Relaxed structures from a DFT study of the reaction B(CH3)3(g) → B(CH3)2* + CH3* (dissociative adsorption; the two halves go to the two atoms of one dimer) at whichever two nearby dimer atoms give the lowest path (bare Si and bare Si) on clean Si(001)-2×1

They can include metastable forms, forms that only their symmetry keeps from distorting, and reference structures, such as a clean host or a free molecule. Many lattices were held, and may come from another functional. Learned potentials proposed many of the starting structures, and made any amorphous part.

A slab (1 B, 3 C, 41 H and 112 Si atoms), relaxed in r2SCAN+rVV10 with the first 64 atoms held:
157
Lattice="15.3748 0 0 0 15.3748 0 0 0 25" pbc="T T F"
H 1.922 0.789 6
H 5.766 0.789 6
H 9.609 0.789 6
H 13.453 0.789 6
H 1.922 3.055 6
H 5.766 3.055 6
H 9.609 3.055 6
H 13.453 3.055 6
H 1.922 4.633 6
H 5.766 4.633 6
H 9.609 4.633 6
H 13.453 4.633 6
H 1.922 6.899 6
H 5.766 6.899 6
H 9.609 6.899 6
H 13.453 6.899 6
H 1.922 8.476 6
H 5.766 8.476 6
H 9.609 8.476 6
H 13.453 8.476 6
H 1.922 10.742 6
H 5.766 10.742 6
H 9.609 10.742 6
H 13.453 10.742 6
H 1.922 12.32 6
H 5.766 12.32 6
H 9.609 12.32 6
H 13.453 12.32 6
H 1.922 14.586 6
H 5.766 14.586 6
H 9.609 14.586 6
H 13.453 14.586 6
Si 1.922 1.922 6.968
Si 5.766 1.922 6.968
Si 9.609 1.922 6.968
Si 13.453 1.922 6.968
Si 1.922 5.766 6.968
Si 5.766 5.766 6.968
Si 9.609 5.766 6.968
Si 13.453 5.766 6.968
Si 1.922 9.609 6.968
Si 5.766 9.609 6.968
Si 9.609 9.609 6.968
Si 13.453 9.609 6.968
Si 1.922 13.453 6.968
Si 5.766 13.453 6.968
Si 9.609 13.453 6.968
Si 13.453 13.453 6.968
Si 0 1.922 8.327
Si 3.844 1.922 8.327
Si 7.687 1.922 8.327
Si 11.531 1.922 8.327
Si 0 5.766 8.327
Si 3.844 5.766 8.327
Si 7.687 5.766 8.327
Si 11.531 5.766 8.327
Si 0 9.609 8.327
Si 3.844 9.609 8.327
Si 7.687 9.609 8.327
Si 11.531 9.609 8.327
Si 0 13.453 8.327
Si 3.844 13.453 8.327
Si 7.687 13.453 8.327
Si 11.531 13.453 8.327
Si 3.862 0 9.686
Si 7.625 0 9.683
Si 11.545 0 9.685
Si 15.312 0 9.68
Si 3.905 3.841 9.677
Si 7.673 3.844 9.686
Si 11.592 3.845 9.684
Si 15.36 3.842 9.681
Si 3.86 7.687 9.683
Si 7.626 7.687 9.682
Si 11.548 7.687 9.684
Si 15.311 7.687 9.68
Si 3.905 11.533 9.677
Si 7.673 11.531 9.685
Si 11.592 11.53 9.683
Si 15.36 11.532 9.681
Si 1.891 0 10.937
Si 9.577 0 10.944
Si 1.953 3.842 10.937
Si 1.89 7.687 10.936
Si 9.58 7.688 10.941
Si 1.953 11.532 10.937
Si 9.639 11.525 10.947
Si 9.639 3.852 10.95
Si 5.74 0 11.143
Si 5.789 3.836 11.13
Si 13.485 3.839 11.133
Si 5.737 7.686 11.136
Si 13.427 7.686 11.138
Si 5.789 11.538 11.13
Si 13.484 11.534 11.133
Si 13.426 15.373 11.137
Si 1.924 1.921 12.263
Si 9.612 1.925 12.269
Si 1.921 5.765 12.26
Si 9.612 5.777 12.279
Si 1.922 9.609 12.26
Si 9.617 9.602 12.273
Si 1.924 13.453 12.263
Si 9.611 13.45 12.27
Si 13.457 1.919 12.543
Si 5.752 5.754 12.531
Si 13.463 5.758 12.537
Si 5.751 9.619 12.53
Si 13.463 9.614 12.538
Si 13.456 13.453 12.544
Si 5.769 1.922 12.552
Si 5.769 13.452 12.551
Si 0.108 1.814 13.797
Si 7.798 1.819 13.807
Si 3.739 2.028 13.8
Si 11.432 2.025 13.796
Si 11.442 5.646 13.784
Si 3.734 5.657 13.795
Si 7.767 5.834 13.787
Si 0.108 5.867 13.795
Si 0.109 9.504 13.796
Si 7.77 9.542 13.777
Si 3.734 9.718 13.795
Si 11.44 9.72 13.783
Si 3.739 13.349 13.799
Si 11.431 13.346 13.799
Si 0.107 13.558 13.797
Si 7.797 13.557 13.808
Si 2.851 0.001 14.533
Si 10.549 -0.001 14.535
Si 0.992 3.84 14.533
Si 8.691 3.839 14.549
Si 2.855 7.688 14.532
Si 0.992 11.531 14.532
Si 8.688 11.535 14.546
Si 10.673 7.683 14.629
Si 8.358 7.692 15.129
Si 0.627 7.685 15.25
Si 0.626 -0.001 15.254
Si 8.325 0 15.252
Si 3.217 3.844 15.255
Si 10.925 3.841 15.254
Si 3.216 11.532 15.253
Si 10.92 11.528 15.252
H 11.03 7.279 16.567
H 10.694 9.023 16.952
H 8.956 5.406 17.228
C 10.426 7.992 17.217
B 8.818 7.695 17.268
H 8.185 9.883 17.459
H 7.361 6.005 17.709
C 8.436 6.215 17.76
H 6.919 8.744 17.941
C 8.002 8.908 17.933
H 10.914 7.792 18.185
H 8.728 6.11 18.817
H 8.312 9.023 18.982

A slab (1 B, 3 C, 41 H and 112 Si atoms), relaxed in r2SCAN+rVV10 with the first 64 atoms held:
157
Lattice="15.3748 0 0 0 15.3748 0 0 0 25" pbc="T T F"
H 1.922 0.789 6
H 5.766 0.789 6
H 9.609 0.789 6
H 13.453 0.789 6
H 1.922 3.055 6
H 5.766 3.055 6
H 9.609 3.055 6
H 13.453 3.055 6
H 1.922 4.633 6
H 5.766 4.633 6
H 9.609 4.633 6
H 13.453 4.633 6
H 1.922 6.899 6
H 5.766 6.899 6
H 9.609 6.899 6
H 13.453 6.899 6
H 1.922 8.476 6
H 5.766 8.476 6
H 9.609 8.476 6
H 13.453 8.476 6
H 1.922 10.742 6
H 5.766 10.742 6
H 9.609 10.742 6
H 13.453 10.742 6
H 1.922 12.32 6
H 5.766 12.32 6
H 9.609 12.32 6
H 13.453 12.32 6
H 1.922 14.586 6
H 5.766 14.586 6
H 9.609 14.586 6
H 13.453 14.586 6
Si 1.922 1.922 6.968
Si 5.766 1.922 6.968
Si 9.609 1.922 6.968
Si 13.453 1.922 6.968
Si 1.922 5.766 6.968
Si 5.766 5.766 6.968
Si 9.609 5.766 6.968
Si 13.453 5.766 6.968
Si 1.922 9.609 6.968
Si 5.766 9.609 6.968
Si 9.609 9.609 6.968
Si 13.453 9.609 6.968
Si 1.922 13.453 6.968
Si 5.766 13.453 6.968
Si 9.609 13.453 6.968
Si 13.453 13.453 6.968
Si 0 1.922 8.327
Si 3.844 1.922 8.327
Si 7.687 1.922 8.327
Si 11.531 1.922 8.327
Si 0 5.766 8.327
Si 3.844 5.766 8.327
Si 7.687 5.766 8.327
Si 11.531 5.766 8.327
Si 0 9.609 8.327
Si 3.844 9.609 8.327
Si 7.687 9.609 8.327
Si 11.531 9.609 8.327
Si 0 13.453 8.327
Si 3.844 13.453 8.327
Si 7.687 13.453 8.327
Si 11.531 13.453 8.327
Si 3.862 0 9.686
Si 7.624 0 9.682
Si 11.547 0 9.685
Si 15.312 0 9.681
Si 3.905 3.842 9.678
Si 7.674 3.842 9.685
Si 11.591 3.844 9.685
Si 15.355 3.844 9.685
Si 3.86 7.687 9.683
Si 7.629 7.687 9.677
Si 11.558 7.688 9.678
Si 15.311 7.687 9.681
Si 3.906 11.533 9.678
Si 7.674 11.533 9.684
Si 11.591 11.531 9.685
Si 15.355 11.531 9.684
Si 1.892 0 10.939
Si 9.578 -0.001 10.941
Si 1.952 3.843 10.936
Si 9.638 3.848 10.95
Si 1.891 7.687 10.937
Si 9.588 7.687 10.922
Si 1.952 11.532 10.935
Si 9.637 11.527 10.949
Si 5.74 -0.001 11.144
Si 13.426 0 11.139
Si 5.791 3.835 11.131
Si 13.479 3.848 11.144
Si 5.742 7.686 11.132
Si 13.43 7.688 11.143
Si 5.792 11.536 11.131
Si 13.479 11.528 11.142
Si 9.644 9.597 12.25
Si 1.926 1.923 12.264
Si 9.614 1.919 12.27
Si 1.923 5.765 12.263
Si 9.644 5.778 12.251
Si 1.923 9.611 12.261
Si 1.926 13.452 12.264
Si 9.613 13.454 12.272
Si 13.455 1.921 12.547
Si 5.76 5.758 12.53
Si 5.761 9.613 12.531
Si 13.456 13.453 12.547
Si 5.771 1.922 12.553
Si 13.44 5.767 12.554
Si 13.442 9.609 12.554
Si 5.771 13.451 12.552
Si 7.802 5.812 13.744
Si 7.805 9.557 13.748
Si 0.108 1.816 13.798
Si 7.8 1.804 13.809
Si 3.74 2.031 13.801
Si 11.432 2.022 13.806
Si 3.741 5.657 13.796
Si 11.402 5.732 13.796
Si 0.102 5.87 13.793
Si 0.104 9.504 13.794
Si 11.404 9.646 13.792
Si 3.741 9.72 13.794
Si 3.741 13.346 13.8
Si 11.433 13.354 13.804
Si 0.109 13.556 13.798
Si 7.797 13.564 13.811
Si 2.857 0.001 14.533
Si 10.543 0 14.545
Si 0.989 3.845 14.53
Si 8.718 3.817 14.525
Si 2.86 7.689 14.524
Si 0.995 11.527 14.533
Si 8.721 11.552 14.528
Si 8.441 7.681 15.034
Si 10.87 7.691 15.011
Si 10.93 3.868 15.215
Si 0.638 7.687 15.244
Si 10.934 11.508 15.214
Si 0.633 -0.001 15.251
Si 3.214 3.846 15.258
Si 3.221 11.531 15.259
Si 8.316 15.372 15.269
H 12.648 7.674 16.744
C 11.554 7.703 16.768
B 7.704 7.696 16.926
H 7.533 5.455 17.135
H 6.05 6.375 17.182
H 7.866 9.941 17.204
H 11.202 6.833 17.331
H 11.25 8.613 17.293
C 7.102 6.387 17.516
C 7.781 9.006 17.764
H 8.71 8.917 18.353
H 6.977 9.094 18.502
H 7.076 6.357 18.61

A slab (1 B, 3 C, 41 H and 112 Si atoms), relaxed in r2SCAN+rVV10 with the first 64 atoms held:
157
Lattice="15.3748 0 0 0 15.3748 0 0 0 25" pbc="T T F"
H 1.922 0.789 6
H 5.766 0.789 6
H 9.609 0.789 6
H 13.453 0.789 6
H 1.922 3.055 6
H 5.766 3.055 6
H 9.609 3.055 6
H 13.453 3.055 6
H 1.922 4.633 6
H 5.766 4.633 6
H 9.609 4.633 6
H 13.453 4.633 6
H 1.922 6.899 6
H 5.766 6.899 6
H 9.609 6.899 6
H 13.453 6.899 6
H 1.922 8.476 6
H 5.766 8.476 6
H 9.609 8.476 6
H 13.453 8.476 6
H 1.922 10.742 6
H 5.766 10.742 6
H 9.609 10.742 6
H 13.453 10.742 6
H 1.922 12.32 6
H 5.766 12.32 6
H 9.609 12.32 6
H 13.453 12.32 6
H 1.922 14.586 6
H 5.766 14.586 6
H 9.609 14.586 6
H 13.453 14.586 6
Si 1.922 1.922 6.968
Si 5.766 1.922 6.968
Si 9.609 1.922 6.968
Si 13.453 1.922 6.968
Si 1.922 5.766 6.968
Si 5.766 5.766 6.968
Si 9.609 5.766 6.968
Si 13.453 5.766 6.968
Si 1.922 9.609 6.968
Si 5.766 9.609 6.968
Si 9.609 9.609 6.968
Si 13.453 9.609 6.968
Si 1.922 13.453 6.968
Si 5.766 13.453 6.968
Si 9.609 13.453 6.968
Si 13.453 13.453 6.968
Si 0 1.922 8.327
Si 3.844 1.922 8.327
Si 7.687 1.922 8.327
Si 11.531 1.922 8.327
Si 0 5.766 8.327
Si 3.844 5.766 8.327
Si 7.687 5.766 8.327
Si 11.531 5.766 8.327
Si 0 9.609 8.327
Si 3.844 9.609 8.327
Si 7.687 9.609 8.327
Si 11.531 9.609 8.327
Si 0 13.453 8.327
Si 3.844 13.453 8.327
Si 7.687 13.453 8.327
Si 11.531 13.453 8.327
Si 3.859 0.001 9.682
Si 7.623 -0.001 9.683
Si 15.315 0.002 9.676
Si 3.908 3.844 9.681
Si 7.673 3.844 9.688
Si 11.596 3.844 9.682
Si 15.359 3.844 9.686
Si 3.858 7.686 9.682
Si 7.622 7.688 9.683
Si 11.545 7.689 9.687
Si 15.315 7.685 9.677
Si 3.905 11.531 9.678
Si 7.666 11.531 9.682
Si 11.593 11.531 9.68
Si 15.36 11.531 9.681
Si 11.545 15.373 9.687
Si 1.892 0.002 10.937
Si 1.955 3.844 10.938
Si 9.645 3.844 10.944
Si 1.892 7.685 10.936
Si 9.574 7.691 10.946
Si 1.953 11.531 10.936
Si 9.635 11.531 10.932
Si 9.574 15.371 10.946
Si 5.733 0.003 11.138
Si 13.431 0.007 11.13
Si 5.794 3.844 11.141
Si 13.481 3.843 11.143
Si 5.733 7.684 11.138
Si 13.431 7.68 11.13
Si 5.788 11.531 11.138
Si 13.483 11.531 11.132
Si 1.923 1.922 12.264
Si 9.613 1.919 12.272
Si 1.923 5.765 12.264
Si 9.613 5.768 12.273
Si 1.922 9.608 12.258
Si 9.605 9.622 12.269
Si 9.605 13.44 12.27
Si 1.922 13.454 12.258
Si 5.764 5.765 12.549
Si 13.455 5.766 12.55
Si 5.749 9.607 12.543
Si 13.47 9.601 12.527
Si 5.75 13.455 12.542
Si 13.471 13.461 12.526
Si 5.764 1.922 12.55
Si 13.456 1.92 12.55
Si 0.108 1.814 13.8
Si 7.794 1.815 13.801
Si 3.736 2.027 13.801
Si 11.43 2.022 13.808
Si 3.736 5.663 13.802
Si 11.431 5.665 13.809
Si 0.108 5.872 13.8
Si 7.792 5.871 13.801
Si 0.112 9.502 13.789
Si 7.771 9.498 13.796
Si 3.727 9.719 13.801
Si 11.449 9.683 13.768
Si 3.727 13.345 13.802
Si 11.45 13.379 13.768
Si 0.113 13.558 13.788
Si 7.771 13.563 13.797
Si 2.845 0 14.535
Si 0.991 3.843 14.535
Si 8.678 3.843 14.537
Si 2.845 7.69 14.535
Si 0.973 11.53 14.55
Si 8.604 11.53 14.539
Si 10.546 7.69 14.556
Si 10.547 15.372 14.556
Si 10.899 11.531 15.14
Si 3.216 3.844 15.255
Si 10.904 3.844 15.253
Si 0.62 7.692 15.254
Si 8.307 7.69 15.261
Si 3.209 11.532 15.266
Si 0.62 15.369 15.254
Si 8.309 15.371 15.262
H 13.664 10.559 16.187
H 13.718 12.34 16.166
C 13.366 11.465 16.732
B 11.786 11.523 17.104
H 11.45 9.26 17.225
H 11.604 13.805 17.184
H 13.932 11.459 17.677
C 11.213 10.179 17.782
C 11.307 12.914 17.758
H 10.228 12.98 17.937
H 10.132 10.188 17.96
H 11.796 13.018 18.738
H 11.695 10.061 18.764

A slab (1 B, 3 C, 41 H and 112 Si atoms), relaxed in r2SCAN+rVV10 with the first 64 atoms held:
157
Lattice="15.3748 0 0 0 15.3748 0 0 0 25" pbc="T T F"
H 1.922 0.789 6
H 5.766 0.789 6
H 9.609 0.789 6
H 13.453 0.789 6
H 1.922 3.055 6
H 5.766 3.055 6
H 9.609 3.055 6
H 13.453 3.055 6
H 1.922 4.633 6
H 5.766 4.633 6
H 9.609 4.633 6
H 13.453 4.633 6
H 1.922 6.899 6
H 5.766 6.899 6
H 9.609 6.899 6
H 13.453 6.899 6
H 1.922 8.476 6
H 5.766 8.476 6
H 9.609 8.476 6
H 13.453 8.476 6
H 1.922 10.742 6
H 5.766 10.742 6
H 9.609 10.742 6
H 13.453 10.742 6
H 1.922 12.32 6
H 5.766 12.32 6
H 9.609 12.32 6
H 13.453 12.32 6
H 1.922 14.586 6
H 5.766 14.586 6
H 9.609 14.586 6
H 13.453 14.586 6
Si 1.922 1.922 6.968
Si 5.766 1.922 6.968
Si 9.609 1.922 6.968
Si 13.453 1.922 6.968
Si 1.922 5.766 6.968
Si 5.766 5.766 6.968
Si 9.609 5.766 6.968
Si 13.453 5.766 6.968
Si 1.922 9.609 6.968
Si 5.766 9.609 6.968
Si 9.609 9.609 6.968
Si 13.453 9.609 6.968
Si 1.922 13.453 6.968
Si 5.766 13.453 6.968
Si 9.609 13.453 6.968
Si 13.453 13.453 6.968
Si 0 1.922 8.327
Si 3.844 1.922 8.327
Si 7.687 1.922 8.327
Si 11.531 1.922 8.327
Si 0 5.766 8.327
Si 3.844 5.766 8.327
Si 7.687 5.766 8.327
Si 11.531 5.766 8.327
Si 0 9.609 8.327
Si 3.844 9.609 8.327
Si 7.687 9.609 8.327
Si 11.531 9.609 8.327
Si 0 13.453 8.327
Si 3.844 13.453 8.327
Si 7.687 13.453 8.327
Si 11.531 13.453 8.327
Si 3.861 0 9.686
Si 7.623 0 9.683
Si 11.544 0 9.688
Si 15.31 0 9.68
Si 3.904 3.841 9.677
Si 7.673 3.845 9.688
Si 11.595 3.845 9.683
Si 15.36 3.842 9.681
Si 3.858 7.687 9.681
Si 7.625 7.687 9.68
Si 11.552 7.687 9.682
Si 15.313 7.687 9.678
Si 3.904 11.533 9.677
Si 7.673 11.529 9.688
Si 11.596 11.53 9.683
Si 15.36 11.532 9.681
Si 1.89 0 10.937
Si 9.574 0 10.945
Si 1.952 3.842 10.936
Si 9.645 3.849 10.947
Si 1.891 7.688 10.936
Si 9.583 7.688 10.933
Si 1.952 11.533 10.936
Si 9.644 11.527 10.947
Si 5.738 0 11.144
Si 13.425 -0.001 11.14
Si 5.788 3.836 11.132
Si 13.486 3.841 11.136
Si 5.736 7.687 11.133
Si 13.429 7.687 11.137
Si 5.788 11.538 11.133
Si 13.486 11.533 11.136
Si 1.922 1.921 12.262
Si 9.607 1.926 12.273
Si 1.922 5.764 12.258
Si 9.614 5.779 12.271
Si 1.923 9.611 12.258
Si 9.614 9.597 12.271
Si 9.607 13.45 12.273
Si 1.922 13.454 12.263
Si 13.456 1.922 12.547
Si 5.748 5.758 12.529
Si 13.469 5.763 12.541
Si 5.748 9.616 12.531
Si 13.469 9.611 12.542
Si 13.456 13.452 12.546
Si 5.764 1.922 12.553
Si 5.763 13.452 12.553
Si 0.108 1.816 13.798
Si 7.791 1.821 13.81
Si 3.734 2.028 13.801
Si 11.429 2.031 13.8
Si 3.73 5.66 13.79
Si 11.45 5.656 13.798
Si 7.77 5.84 13.77
Si 0.116 5.873 13.8
Si 0.117 9.498 13.799
Si 7.771 9.534 13.771
Si 3.731 9.715 13.792
Si 11.45 9.719 13.797
Si 3.734 13.348 13.801
Si 11.43 13.344 13.799
Si 0.108 13.556 13.798
Si 7.79 13.553 13.811
Si 2.843 0 14.534
Si 10.555 0 14.537
Si 0.997 3.843 14.533
Si 10.617 7.687 14.541
Si 0.996 11.528 14.532
Si 8.673 3.846 14.557
Si 2.868 7.688 14.552
Si 8.675 11.528 14.556
Si 8.323 7.686 15.145
Si 8.33 -0.001 15.248
Si 0.618 -0.001 15.256
Si 3.221 3.848 15.254
Si 10.912 3.847 15.263
Si 0.631 7.686 15.266
Si 3.22 11.527 15.254
Si 10.913 11.528 15.263
H 5.474 6.981 16.13
H 5.592 8.757 16.208
C 5.854 7.824 16.726
B 7.429 7.698 17.106
H 7.508 5.409 17.158
H 7.868 9.943 17.263
C 7.845 6.278 17.742
H 5.283 7.821 17.667
C 8.049 9.007 17.811
H 8.92 6.161 17.921
H 9.125 8.943 18.007
H 7.351 6.185 18.721
H 7.557 9.136 18.787

A slab (1 B, 3 C, 41 H and 112 Si atoms), relaxed in r2SCAN+rVV10 with the first 64 atoms held:
157
Lattice="15.3748 0 0 0 15.3748 0 0 0 25" pbc="T T F"
H 1.922 0.789 6
H 5.766 0.789 6
H 9.609 0.789 6
H 13.453 0.789 6
H 1.922 3.055 6
H 5.766 3.055 6
H 9.609 3.055 6
H 13.453 3.055 6
H 1.922 4.633 6
H 5.766 4.633 6
H 9.609 4.633 6
H 13.453 4.633 6
H 1.922 6.899 6
H 5.766 6.899 6
H 9.609 6.899 6
H 13.453 6.899 6
H 1.922 8.476 6
H 5.766 8.476 6
H 9.609 8.476 6
H 13.453 8.476 6
H 1.922 10.742 6
H 5.766 10.742 6
H 9.609 10.742 6
H 13.453 10.742 6
H 1.922 12.32 6
H 5.766 12.32 6
H 9.609 12.32 6
H 13.453 12.32 6
H 1.922 14.586 6
H 5.766 14.586 6
H 9.609 14.586 6
H 13.453 14.586 6
Si 1.922 1.922 6.968
Si 5.766 1.922 6.968
Si 9.609 1.922 6.968
Si 13.453 1.922 6.968
Si 1.922 5.766 6.968
Si 5.766 5.766 6.968
Si 9.609 5.766 6.968
Si 13.453 5.766 6.968
Si 1.922 9.609 6.968
Si 5.766 9.609 6.968
Si 9.609 9.609 6.968
Si 13.453 9.609 6.968
Si 1.922 13.453 6.968
Si 5.766 13.453 6.968
Si 9.609 13.453 6.968
Si 13.453 13.453 6.968
Si 0 1.922 8.327
Si 3.844 1.922 8.327
Si 7.687 1.922 8.327
Si 11.531 1.922 8.327
Si 0 5.766 8.327
Si 3.844 5.766 8.327
Si 7.687 5.766 8.327
Si 11.531 5.766 8.327
Si 0 9.609 8.327
Si 3.844 9.609 8.327
Si 7.687 9.609 8.327
Si 11.531 9.609 8.327
Si 0 13.453 8.327
Si 3.844 13.453 8.327
Si 7.687 13.453 8.327
Si 11.531 13.453 8.327
Si 3.859 0 9.686
Si 7.621 0 9.679
Si 11.545 0 9.685
Si 15.312 0 9.678
Si 3.901 3.841 9.677
Si 7.671 3.841 9.683
Si 11.587 3.846 9.689
Si 15.352 3.844 9.684
Si 3.858 7.687 9.682
Si 7.64 7.687 9.679
Si 11.565 7.687 9.677
Si 15.315 7.687 9.68
Si 3.901 11.533 9.677
Si 7.672 11.533 9.684
Si 11.587 11.529 9.689
Si 15.352 11.531 9.685
Si 1.888 0 10.939
Si 9.572 0 10.934
Si 1.948 3.843 10.935
Si 1.893 7.687 10.942
Si 9.601 7.687 10.931
Si 1.948 11.532 10.935
Si 9.628 3.841 10.955
Si 9.629 11.533 10.956
Si 5.738 -0.001 11.141
Si 13.428 0 11.135
Si 5.789 3.829 11.127
Si 13.478 3.85 11.146
Si 5.747 7.687 11.122
Si 13.438 7.686 11.142
Si 5.79 11.544 11.127
Si 13.478 11.524 11.146
Si 1.92 1.923 12.262
Si 9.604 1.911 12.272
Si 1.923 5.762 12.264
Si 9.675 5.777 12.267
Si 1.923 9.613 12.264
Si 9.676 9.596 12.268
Si 1.921 13.452 12.263
Si 9.604 13.464 12.273
Si 13.46 1.92 12.542
Si 5.742 5.759 12.514
Si 5.742 9.614 12.515
Si 13.461 13.454 12.542
Si 5.762 1.919 12.554
Si 13.449 5.769 12.558
Si 13.449 9.604 12.558
Si 5.763 13.455 12.554
Si 0.108 1.817 13.8
Si 7.788 1.794 13.812
Si 3.731 2.029 13.8
Si 11.434 2.014 13.79
Si 3.738 5.648 13.795
Si 7.771 5.758 13.751
Si 11.43 5.766 13.822
Si 0.107 5.871 13.799
Si 0.107 9.504 13.799
Si 7.771 9.615 13.752
Si 11.431 9.603 13.822
Si 3.738 9.729 13.795
Si 3.733 13.348 13.801
Si 11.436 13.361 13.791
Si 0.108 13.557 13.801
Si 7.788 13.581 13.813
Si 2.843 0.001 14.534
Si 10.549 0 14.544
Si 0.99 3.846 14.539
Si 8.753 3.788 14.507
Si 2.874 7.689 14.515
Si 8.817 7.686 14.522
Si 0.991 11.528 14.54
Si 8.751 11.586 14.507
Si 10.947 3.864 15.184
Si 0.66 7.687 15.238
Si 11.044 7.684 15.183
Si 10.946 11.508 15.176
Si 0.62 0 15.258
Si 8.321 0 15.274
Si 3.219 3.841 15.264
Si 3.221 11.535 15.266
H 13.55 6.303 16.539
H 13.505 9.109 16.564
H 12.207 5.407 17.282
C 12.789 6.333 17.331
H 12.131 9.947 17.317
B 11.913 7.673 17.375
C 12.745 9.041 17.354
H 9.986 6.743 18.15
H 9.954 8.519 18.169
H 13.349 6.301 18.28
C 10.599 7.641 18.286
H 13.301 9.08 18.305
H 10.928 7.635 19.337

A slab (1 B, 3 C, 41 H and 112 Si atoms), relaxed in r2SCAN+rVV10 with the first 64 atoms held:
157
Lattice="15.3748 0 0 0 15.3748 0 0 0 25" pbc="T T F"
H 1.922 0.789 6
H 5.766 0.789 6
H 9.609 0.789 6
H 13.453 0.789 6
H 1.922 3.055 6
H 5.766 3.055 6
H 9.609 3.055 6
H 13.453 3.055 6
H 1.922 4.633 6
H 5.766 4.633 6
H 9.609 4.633 6
H 13.453 4.633 6
H 1.922 6.899 6
H 5.766 6.899 6
H 9.609 6.899 6
H 13.453 6.899 6
H 1.922 8.476 6
H 5.766 8.476 6
H 9.609 8.476 6
H 13.453 8.476 6
H 1.922 10.742 6
H 5.766 10.742 6
H 9.609 10.742 6
H 13.453 10.742 6
H 1.922 12.32 6
H 5.766 12.32 6
H 9.609 12.32 6
H 13.453 12.32 6
H 1.922 14.586 6
H 5.766 14.586 6
H 9.609 14.586 6
H 13.453 14.586 6
Si 1.922 1.922 6.968
Si 5.766 1.922 6.968
Si 9.609 1.922 6.968
Si 13.453 1.922 6.968
Si 1.922 5.766 6.968
Si 5.766 5.766 6.968
Si 9.609 5.766 6.968
Si 13.453 5.766 6.968
Si 1.922 9.609 6.968
Si 5.766 9.609 6.968
Si 9.609 9.609 6.968
Si 13.453 9.609 6.968
Si 1.922 13.453 6.968
Si 5.766 13.453 6.968
Si 9.609 13.453 6.968
Si 13.453 13.453 6.968
Si 0 1.922 8.327
Si 3.844 1.922 8.327
Si 7.687 1.922 8.327
Si 11.531 1.922 8.327
Si 0 5.766 8.327
Si 3.844 5.766 8.327
Si 7.687 5.766 8.327
Si 11.531 5.766 8.327
Si 0 9.609 8.327
Si 3.844 9.609 8.327
Si 7.687 9.609 8.327
Si 11.531 9.609 8.327
Si 0 13.453 8.327
Si 3.844 13.453 8.327
Si 7.687 13.453 8.327
Si 11.531 13.453 8.327
Si 3.881 0 9.693
Si 7.654 0 9.696
Si 11.577 0 9.674
Si 15.331 0 9.674
Si 3.885 3.843 9.671
Si 7.645 3.844 9.674
Si 11.566 3.845 9.696
Si 15.342 3.842 9.688
Si 3.876 7.687 9.691
Si 7.646 7.687 9.688
Si 11.575 7.687 9.672
Si 15.332 7.687 9.671
Si 3.885 11.532 9.671
Si 7.644 11.531 9.674
Si 11.566 11.529 9.696
Si 15.342 11.533 9.688
Si 1.905 -0.001 10.939
Si 9.631 0 10.944
Si 1.939 3.844 10.938
Si 9.59 3.848 10.947
Si 1.903 7.687 10.939
Si 9.62 7.687 10.929
Si 1.939 11.531 10.938
Si 9.59 11.527 10.946
Si 13.454 0 11.126
Si 5.763 3.839 11.118
Si 13.46 3.839 11.149
Si 13.456 7.687 11.12
Si 5.763 11.536 11.118
Si 13.46 11.536 11.149
Si 5.766 0 11.157
Si 5.761 7.687 11.152
Si 1.923 1.922 12.263
Si 9.615 1.925 12.272
Si 1.919 5.765 12.264
Si 9.606 5.781 12.268
Si 1.919 9.609 12.264
Si 9.606 9.594 12.266
Si 1.923 13.452 12.264
Si 9.614 13.45 12.272
Si 5.765 1.935 12.549
Si 13.457 1.909 12.55
Si 5.753 5.747 12.536
Si 13.468 5.772 12.534
Si 5.753 9.628 12.536
Si 13.468 9.602 12.534
Si 5.766 13.44 12.549
Si 13.457 13.465 12.55
Si 0.11 1.81 13.799
Si 11.433 1.815 13.807
Si 3.737 2.035 13.798
Si 7.794 2.033 13.799
Si 3.735 5.65 13.794
Si 7.772 5.648 13.792
Si 0.108 5.876 13.803
Si 11.444 5.856 13.77
Si 0.108 9.497 13.803
Si 11.443 9.521 13.768
Si 3.734 9.726 13.795
Si 7.771 9.726 13.789
Si 3.738 13.34 13.799
Si 7.794 13.34 13.8
Si 0.109 13.564 13.8
Si 11.432 13.563 13.807
Si 2.864 0 14.53
Si 8.668 -0.001 14.534
Si 0.981 3.843 14.536
Si 10.563 3.848 14.545
Si 2.866 7.688 14.519
Si 8.593 7.687 14.529
Si 0.98 11.53 14.537
Si 10.562 11.529 14.543
Si 10.878 7.689 15.163
Si 0.642 0 15.256
Si 10.892 0.001 15.256
Si 3.206 3.844 15.258
Si 8.327 3.847 15.256
Si 0.65 7.686 15.256
Si 3.206 11.532 15.259
Si 8.327 11.526 15.255
H 13.33 6.297 16.525
H 13.339 9.081 16.507
H 11.903 5.423 17.123
H 11.919 9.971 17.098
B 11.645 7.699 17.217
C 12.516 9.058 17.235
C 12.506 6.334 17.251
H 9.696 6.824 18.03
H 9.698 8.597 18.008
C 10.33 7.712 18.145
H 12.973 6.253 18.245
H 12.984 9.147 18.228
H 10.655 7.725 19.197
